DFT results

According to optPBE-vdW, a Pt substitutional on Ni in IrNi2 in I4/mmm, No. 139 (1 in 18) has a density of states within about 0.4 eV of the Fermi energy of 1.778 states/eV per atom.